{"compound": "bare (010) β-Ga2O3", "system": "surface Ga atom (bonded to 2 O, and to 2 F of the adsorbate; 0.2 Å below the adsorbate-free surface's top heavy atom) beside reacted NF3 (split into NO (with O from the slab, with no bond to the surface) and 3 × F (on Ga)), θ = 0.73 nm⁻²", "method": "HSE06 ΔSCF on r2SCAN+rVV10 geometries", "remark": "its lab check passed, but had no case like this; the surface is metastable, as it has a lower form; its calibration, in a metal, may not carry over; other products may be lower", "E_B(Ga 2p3/2) (adsorbate-free surface E_vac = 0, calibrated to one experimental line) [eV]": 1124.56}
{"compound": "wurtzite AlN co-doped with Mg (8.33% of cation sites) and Ti (8.33% of cation sites)", "system": "(0001) film, +2% biaxial strain, one Al40Mg4Ti4N48 SQS, lowest-barrier unconstrained switching path found, 48 f.u.", "method": "r2SCAN+rVV10", "volume per cation at the transition state [Å^3]": 22.02, "(c/a)_TS": 1.537, "theoretical VBM–CBM gap (at the transition state) [eV]": 1.94}
{"compound": "Ni3Si (trinickel silicide)", "space_group": "Pm-3m", "system": "Ga_i", "method": "optB86b-vdW on r2SCAN geometries", "remark": "not checked against measurements; it pushes an atom of Si off its site", "heat of solution of Ga from bulk gallium [eV]": 3.16}
{"compound": "amorphous In-Ga-Zn oxide (In:Ga:Zn = 1:1:2)", "system": "O atom (bonded to 1 Ga and 2 Zn; 4.00 Å from the defect) at an O vacancy holding two H (charge 0; as two H on metals; the missing O was bonded to 1 Ga and 2 Zn; nearest metals Ga at 1.9 Å, Zn at 1.9 Å, Zn at 2.1 Å, Zn at 3.1 Å and Ga at 3.3 Å)", "method": "r2SCAN meta-GGA", "remark": "not checked against measurements; a learned potential made the glass; with the core hole its sign may differ", "O 1s BE shift (initial state only) vs. mean O BE of the defect-free film [eV]": -0.01, "initial-state O 1s core-level binding energy shift relative to the same atom in the defect-free structure [eV]": -0.02}
{"compound": "the reaction SiBrCl* → SiBr* + Cl* on Si-terminated ZrSi2(021) (axes c < a < b)", "method": "harmonic transition-state theory on r2SCAN+rVV10//rev-vdW-DF2", "remark": "the same calculation in rev-vdW-DF2 missed its lab check on barriers; the saddle is mainly another motion than the bond's breaking", "200 °C forward rate constant, log10(k/s⁻¹)": 8.7, "300 °C forward rate constant, log10(k/s⁻¹)": 9.3, "400 °C forward rate constant, log10(k/s⁻¹)": 9.7, "log₁₀(k_−1/s⁻¹), reverse step, per site with θ = 1 for each reacting adsorbate, T = 300 °C": 1.6}
{"compound": "the aqueous cleavage of the B-N bond of B(NH2)(OH)-NHB(NH2)2 (a cluster model of boron nitride) by HF with H3O⁺", "system": "3 further explicit waters, etchant at 1 mol/L, its parts already together, associative path", "method": "ωB97M-V/C-PCM//B3LYP-D4", "remark": "this method missed its lab check; no saddle was found, so a constrained structure stands in for it", "TS3 free energy vs. free reactants (B-N bond rupture, 25 °C) [kJ mol⁻¹]": -31.2}
{"compound": "cubic Sc2O3", "space_group": "Ia-3", "system": "vacancy of Sc, on the Sc site with 6 O neighbours at a mean 2.12 Å, net spin 1 μB at charge -2 and 0 μB at charge -3", "method": "DD-r2SCAN", "remark": "one charge is never the lowest (negative U); such values missed their lab check", "luminescence band width at 0 K for capture of an electron by the defect with charge -2 [eV]": 0.66}
{"compound": "a shorted capacitor of polar (Pca21) Hf0.5Zr0.5O2 (001) between Ta-ended TaN(111) electrodes", "system": "8 cation planes thick, ordered alloy, rock-salt TaN strained to fit the film, abrupt single-domain model, polarization counted from cubic fluorite, with 1/2 N added for each outermost cation at its top interface, polarized toward the top interface", "method": "TASK on r2SCAN+rVV10 geometries", "remark": "the same calculation in HSE06 missed its lab check; an electrode reconstructed; the film became distorted at an interface", "electron Schottky barrier height with polarization pointing away from the interface [eV]": 1.34, "Φ_n (P pointing toward the interface) [eV]": 1.32, "depth of the valence-band maximum below the electrode Fermi level (P away from the interface) [eV]": 3.98, "hole barrier Φ_h at the interface with positive bound polarization charge [eV]": 4.00}
{"compound": "gas-phase abstraction from Ti(CH3)Cl3 by NH2 to form Ti(CH2)Cl3 and NH3", "method": "ωB97M-V//ωB97X-D3(BJ)", "remark": "this method missed its lab check on transition metals' reaction enthalpies", "ΔH_rxn at 298 K [kJ mol⁻¹]": -31.6, "reaction Gibbs free energy (T = 100 °C, p = 1 bar) [kJ mol⁻¹]": -40.5, "reaction Gibbs free energy (T = 200 °C, p = 1 bar) [kJ mol⁻¹]": -42.4, "reaction Gibbs free energy (T = 300 °C, p = 1 bar) [kJ mol⁻¹]": -44.3, "reaction Gibbs free energy (T = 400 °C, p = 1 bar) [kJ mol⁻¹]": -46.0}
{"compound": "Co adatom on pseudomorphic 2 ML Ta/Mo(110)", "method": "RPBE", "remark": "not checked against measurements; functionals disagree on its spin; the added element's arrangement is assumed", "ΔE_hop, easy direction [eV]": 0.479}
{"compound": "bond scission in Mo(CO)6* to give Mo(CO)5* and CO* on a β-Mo2N(001) slab terminated by Mo and N atoms", "method": "rev-vdW-DF2", "remark": "this method puts whole depositions too far uphill", "reaction energy with each species adsorbed separately [eV]": -1.55}
{"compound": "HF2⁻-induced splitting of VO(OH)2-OVO(OH)2 (V2O5 model cluster) at its V–O bond under aqueous conditions", "system": "3 additional explicit waters, etchant concentration 1 mol/L, via initial coordination of the entering group to the metal", "method": "r2SCAN-D4/SMD//B3LYP-D4", "remark": "this method missed its lab check; the change with temperature is unreliable; the metal has fewer neighbors than in many solids, so may react far more easily than its film; the metal may hold too few waters; ωB97M-V's barriers on metals are below measured ones; forms with a further bridge, which can be much lower, were left out", "log10(k_Eyring/s⁻¹) per bond at 80 °C with 1 mol/L etchant": 8.0}
{"compound": "chlorinated (-111)-oriented slab of monoclinic HfO2 with 9.2 × 10¹⁴ chlorine atoms per cm²", "system": "ligand transfer Cl* + CF3COOH → CF3COO* + HCl, which hands CF3COO to a top Hf atom (originally bonded to 4 O and 3 Cl), 1.31 nm² slab cell", "method": "transition-state theory on RPBE//r2SCAN+rVV10", "remark": "r2SCAN+rVV10 missed its lab check on barriers; a lower path may exist; includes the strain of a crowded layer", "base-10 logarithm of the forward rate per unoccupied site in s⁻¹, from the gas at 1 Torr, 150 °C": -18.1, "base-10 logarithm of the forward rate per unoccupied site in s⁻¹, from the gas at 1 Torr, 250 °C": -14.6, "base-10 logarithm of the forward rate per unoccupied site in s⁻¹, from the gas at 1 Torr, 350 °C": -12.3}
{"compound": "amorphous In-Ga-Zn-O (In:Ga:Zn = 3:2:1)", "system": "O atom (bonded to 1 In, 1 Ga and 1 Zn; 3.44 Å from the defect) at an O vacancy holding one H (charge -1; as H on metal; the missing O was bonded to 2 In, 1 Ga and 1 Zn; nearest metals Ga at 2.1 Å, In at 2.1 Å, Zn at 2.5 Å, In at 2.5 Å and In at 3.6 Å)", "method": "HSE06 on r2SCAN geometries", "remark": "such values missed their lab check; a learned potential made the glass; metals trap two of the electrons, and in HSE06 such forms are almost never as stable as charge +1; includes a lasting rearrangement of the glass", "nuclear quadrupole coupling constant C_Q of ¹⁷O [MHz]": 5.61}
{"compound": "bare (0001) β-Si3N4", "system": "surface N atom (bonded to 2 Si, and to Al of the adsorbate; 0.2 Å below the adsorbate-free surface's top heavy atom) beside intact adsorbed AlEt3, θ = 0.67 nm⁻²", "method": "r2SCAN on r2SCAN+rVV10 geometries", "remark": "the surface is metastable, as it has a lower form; at best metastable, as a reacted form is lower", "Bader atomic charge q(N) in the electronic ground state [e]": -2.28, "q_Bader(N) with the core hole (hole charge included) [e]": -1.71}
{"compound": "homogeneous gas-phase protolytic reaction between SiCl(CH3)3 and HBr producing SiBr(CH3)3 and HCl", "method": "PBE0-D3(BJ)//ωB97X-D3(BJ)", "remark": "the same calculation in ωB97M-V missed its lab check on activation energies", "enthalpic barrier at 298 K from infinitely separated reactants along the singlet reaction path [kJ mol⁻¹]": 129.7}
{"compound": "amorphous Al2O3 with 7.2 OH per nm²", "system": "Hf atom (bonded to 4 N, and to O of the surface) of intact adsorbed Hf(NEtMe)4, coverage 0.45 per nm²", "method": "PBEsol ΔSCF on r2SCAN+rVV10 geometries", "remark": "not checked against measurements; one small patch, and a learned potential made the glass; the surface is metastable, as it has a lower form; at best metastable, as a reacted form is lower; less sure for a transition metal in a compound", "chemical shift of the Hf 4f7/2 binding energy relative to hafnium bonded to 4 nitrogen atoms in gaseous tetrakis(ethylmethylamido)hafnium [eV]": 0.70}
{"compound": "pristine TiN(100)", "system": "intact adsorbed SiH3, θ = 0.86 nm⁻²", "method": "r2SCAN on r2SCAN+rVV10 geometries", "surface work function in the presence of the adsorbate [eV]": 3.48}
{"compound": "A-lanthanum oxide", "system": "Y_La-V_O, charge -1, spin 1/2, on the O site with 6 La at a mean 2.73 Å, about C1 symmetry, nucleus: La with 7 O at 2.31 to 2.76 Å, 3.96 Å from the atom with the most spin", "method": "PBEsol on HSE06 geometries", "remark": "this charge is never the stable one; the defect's images may have set the spin's place; the isotropic part lacks core polarization", "isotropic HFCC for lanthanum-139 [MHz]": 15.0, "lanthanum-139 axial hyperfine parameter b (with A∥ = a + 2b) [MHz]": 0.31}
{"compound": "clean Co(0001) surface", "system": "surface Co atom (bonded to 9 Co, and to C and O of the adsorbate; 0.1 Å above the adsorbate-free surface's top heavy atom) beside the adsorbed product of the step OMe* → H2C=O* + H* (earlier: OMe is adsorbed alone), θ = 1.19 nm⁻²", "method": "RPBE ΔSCF on r2SCAN+rVV10 geometries", "remark": "its calibration, in a metal, may not carry over; the product may have lower forms; about the mean of a spin-split line", "Co 2p3/2 core-level binding energy relative to E_F (calibrated against one experimental peak) [eV]": 778.28}
{"compound": "a-In-Ga-O (cation ratio In:Ga = 3:1)", "system": "O atom (neighbours In at 2.12 Å (which has 5 O), In at 2.22 Å (6 O), In at 2.26 Å (6 O), In at 2.26 Å (6 O); 2.33 Å from the defect) at an O vacancy (charge +2; the missing O was bonded to 2 In and 1 Ga; nearest metals Ga at 2.3 Å, In at 2.5 Å, In at 2.5 Å, Ga at 2.6 Å and In at 2.9 Å)", "method": "HSE06 on r2SCAN geometries", "remark": "such values missed their lab check; a learned potential made the glass", "nuclear quadrupole coupling constant C_Q of ¹⁷O [MHz]": -1.45, "electric field gradient asymmetry parameter": 0.45}
{"compound": "gaseous RhCl(OH)", "system": "name: chloro(hydroxo)rhodium", "method": "binary-encounter-Bethe (BEB) theory on G0W0 levels//ωB97X-D3(BJ)", "remark": "not checked against measurements", "70 eV total electron ionisation (EI) cross-section [Å²]": 11.4, "100 eV total electron ionisation (EI) cross-section [Å²]": 11.2, "200 eV total electron ionisation (EI) cross-section [Å²]": 9.21, "500 eV total electron ionisation (EI) cross-section [Å²]": 5.57, "1000 eV total electron ionisation (EI) cross-section [Å²]": 3.42}
{"compound": "(10-10) surface of AlN with one OH group bound to each outermost aluminum atom and one hydrogen atom to each outermost nitrogen atom", "system": "surface O atom (bonded to H and Al, and to Hf of the adsorbate; accepting an H bond from N, donating an H bond to O; level with the adsorbate-free surface's top heavy atom) beside reacted Hf(NMe2)4 (split into C6H18HfN3 (on O) and C2H7N (with H from the slab, with no bond to the surface)), θ = 1.08 nm⁻²", "method": "HSE06 ΔSCF on r2SCAN+rVV10 geometries", "remark": "its lab check passed, but had no case like this; the surface is metastable, as it has a lower form; other products may be lower", "E_B(O 1s) (adsorbate-free surface E_vac = 0, calibrated to one experimental line) [eV]": 536.56}
{"compound": "bare Au(111)", "system": "ordered monolayer of the alcohol C4H10O (R-OH → RO* + ½ H2, R = butyl), 5.49 molecules per nm², 2 per cell", "method": "r2SCAN+rVV10 on rev-vdW-DF2 geometries", "remark": "not checked against measurements; without the herringbone reconstruction", "reaction energy per molecule relative to the uncoated surface and gas-phase molecules (negative = favorable) [eV]": 0.56, "work function of the bare surface [eV]": 5.28}